Calculated properties

SnCsIBr₂ perovskite [#123], +1% uniaxial strain along [110] | DFT (LDA) | energy relative to the unstrained structure: 0.280 meV/atom | uniaxial stress σ (positive in tension): 0.205 GPa
Hf2SnS3Se3, sheet, -3% biaxial strain in its plane | PET-MAD-S 1.6 (machine-learned potential) | energy relative to the unstrained structure: 18.81 meV/atom | average in-plane stress (tensile positive): -2.669 N/m